DFT results

We ran rev-vdW-DF2 on NH$_{2}$ on p(2×2)-O/Ru(0001), 0.25 ML O in hcp hollows (coverage 0.99 per nm², intact) and found that its closest bonding distance of adsorbate N to surface Ru is 2.08 angstrom.